First-principles data

## δ′-niobium mononitride(11$\bar{2}$0) surface, 9.0 Å film
r2SCAN+D3(BJ) results
specific surface energy: 3.3 J m-2